Computed values

Crystal	Symmetry	Theory	Result
Sr3Sb2O8	R-3m	r2SCAN	ρ 5.14 g cm⁻³; cohesive energy of the solid 4.87 eV/atom
LaNiIn4	Cmcm	r2SCAN	ρ 7.91 g cm⁻³; decomposition energy ΔEd (compound minus competing phases) -26 meV atom⁻¹; cohesive energy of the solid 3.52 eV/atom; N(EF) 0.37 per eV per atom
PrPtIn	Pnma	PBE	ρ 10.47 g cm⁻³; decomposition energy ΔEd (compound minus competing phases) 20 meV atom⁻¹; N(EF) 0.53 per eV per atom
LuIr2B	P6_222	PBE	ρ 15.29 g cm⁻³; cohesive energy of the solid 6.94 eV/atom; N(EF) 0.61 per eV per atom